Computed values

formula; symmetry; system; method; remark; result
Na3GdI6; P21/c; -; r2SCAN+rVV10; the magnetic order is undecided; net magnetic moment μ 0.70 μB/atom
SrLaInO4; Pca21; -; r²SCAN; -; formation energy -2.83 eV atom⁻¹
ScRh3Ga2; Cmmm; -; r²SCAN; -; "density ρ 9.49 g/cc; signed distance to the hull of all other phases (positive above) 30 meV per atom; E_coh 5.25 eV atom⁻¹; density of states at the Fermi level 0.31 per eV per atom"
LaCu2Sb2; P4/nmm; (100) surface, slab: large; RPBE; -; DFT-RPBE adsorption energy E_ads of H -0.521 eV
Sr3Sc2O6; I4/mmm; -; r2SCAN+rVV10; -; "minimum energy spacing between the highest and second-highest valence bands near the band edge 0.12 eV; effective hole mass m_h* along the direction of smallest mass 0.89 m0; abs(E_v↑ − E_v↓) 0.00 eV; energy separation between the highest and second-highest valence bands at the VBM k-point 0.17 eV"
Co10Ge3O16; R-3m; -; r2SCAN+U; -; minimum swap energy ΔE_swap over pairs of unlike atoms 1.30 eV
ordered InAs0.5P0.5; P-4m2; carriers: electrons; HSE06; -; "m_e* (HSE06, lightest direction) 0.05 m0; HSE06 conduction-band effective mass in the heavy-mass direction 0.06 m0; assured electron density-of-states effective mass (HSE06) 0.05 m0; HSE06 conduction-band complexity factor 0.9; assured electron Fermi-surface complexity factor N_v*K* at the HSE06 level 0.9; smallest HSE06-calculated vertical energy difference between the electron band and the next band near the CB edge 1.34 eV"
AlGeO3; P-31m; -; PBEsol; -; volume per atom 11.7 A^3/atom
CuGe2As3; Cc; -; r²SCAN; -; "density ρ 5.46 g/cc; signed distance to the hull of all other phases (positive above) -16 meV per atom; E_coh 3.43 eV atom⁻¹; density of states at the Fermi level 0.03 per eV per atom"
SrZnOTe; P63mc; (10-10)-oriented surface; r2SCAN+rVV10; -; "E_vac − E_CBM (semilocal DFT) 2.14 eV; semilocal IP 4.71 eV"
Pd2Cu; I4/mmm; neutral vacancy on the Pd sublattice; r2SCAN with the RPA's correction; -; formation energy of a neutral Pd vacancy including the random phase approximation correction 1.63 eV
Ga4TiO8; Cmc21; no spin; r²SCAN; -; formation energy -2.33 eV atom⁻¹
Be2Sn2AsP3; C2; -; r²SCAN; -; electronic contribution to the dielectric constant from r2SCAN 10.18
MnPd6Bi; P4/mmm; -; r²SCAN; the magnetic order is undecided; "largest local moment 4.24 μ_B; μ_0M 0.44 T; magnitude of the spin polarisation P at the Fermi energy 19 %; energy gain of the FM state over the most stable alternative spin configuration 1 meV per magnetic atom"
orthorhombic CaTiO3; -; (001)-oriented surface; r²SCAN; -; CO adsorption energy at a metal or metalloid cation site -0.33 eV
Cu16Zn8Ge7SiS32; P-42m; -; r2SCANh; -; calculated band gap E_g 1.60 eV
Mg7HgZn56O64; Cm; -; r²SCAN; -; net magnetic moment μ 0.00 μB/atom
CoTeO4; P21/c; -; r2SCAN, for its lowest face; -; "specific surface energy 0.78 J/m2; ionization potential of the surface 6.59 eV"
Eu2Zn2As3; C2/m; -; r2SCAN+rVV10; -; "modulus of rigidity (G) 39 GPa; modulus of elasticity 96 GPa"
NaCd2In6; P42/mnm; -; r2SCAN+rVV10; -; "modulus of rigidity (G) 7 GPa; modulus of elasticity 20 GPa"
Ti2ZnGa3; Cmmm; -; r²SCAN; -; "density ρ 6.76 g/cc; signed distance to the hull of all other phases (positive above) -4 meV per atom; E_coh 3.69 eV atom⁻¹; density of states at the Fermi level 0.42 per eV per atom"
Sr5Cu2N4; P4/ncc; -; HSE06; -; calculated band gap E_g 0.77 eV
Zn2AsN3; Cmc21; -; r2SCAN+rVV10; -; net magnetic moment μ 0.00 μB/atom
ordered CdSe0.2S0.8; R3m; substitutional C on the S site; the study of a defect (r2SCAN+rVV10, against HSE06's band edges); -; formation energy of the defect with the Fermi level at mid-gap, under growth conditions that favour it 4.84 eV
Co2ZnSi; P4/mmm; -; PBEsol; -; "density ρ 8.13 g/cc; signed distance to the hull of all other phases (positive above) -14 meV per atom; density of states at the Fermi level 0.53 per eV per atom"
NaNb15N16; Fmm2; -; r²SCAN; -; B_0 313 GPa
Nb2Cr2C3; R-3m; (0001) surface; r²SCAN; on (0001), with the saddle 0.04 eV below the gas; r2SCAN E_act for surface dissociation of H2O (gas-phase initial state) 0.00 eV
Zn2Si2SbAs3; C2; gap: G0W0, wavelength: 589, thickness: 500; r2SCAN with spin-orbit coupling, by independent particles and with the shift to G0W0's gap; rough; absorption coefficient at 589 nm with SOC 2.03 per μm
Ca4ZnO5; I4; -; r2SCAN+rVV10; -; "density ρ 3.95 g/cc; signed distance to the hull of all other phases (positive above) 56 meV per atom; E_coh 5.37 eV atom⁻¹"
Li2Mg3Ga8O16; Pm; no spin; r²SCAN; -; "density ρ 5.22 g/cc; E_coh 4.89 eV atom⁻¹"
GeSeS; I212121; -; G0W0 with spin-orbit coupling; -; calculated band gap E_g 3.13 eV
Ba3TiO5; I4/mcm; -; r2SCAN+rVV10; -; volume per atom 17.4 A^3/atom